{"compound": "RuS2(100) with a Pd3Te2(010) overlayer", "method": "r2SCAN+rVV10 with HSE06 band edges", "remark": "this method failed a lab check: a barrier's change between two metals on one substrate", "electron barrier [eV]": 0.35, "hole barrier [eV]": 1.40}